DFT results

Calculations on ScRbO2 (P6_3/mmc, hexagonal) with HSE06 yield a calculated least direct gap of 5.56 eV.
With r2SCAN, we obtain for CuMnZr4 (I422, tetragonal) a volume of 19.6 Å³ per atom.